Calculated properties

Q: What does PET-OMat-S+D3(BJ) (machine-learned potential) give for orthorhombic Y2S2BrI in #25?
A: The wavenumber of the lowest-lying optical phonon at the Brillouin zone centre (negative if imaginary) is 40.54 cm⁻¹.

Q: What does GGA-PBEsol give for trigonal AlGa3P4 in #156 (shear strain of +5.4% between the [0001] and [1-100] directions)?
A: The wavenumber of the lowest-lying optical phonon at the Brillouin zone centre (negative if imaginary) is 60.77 cm⁻¹.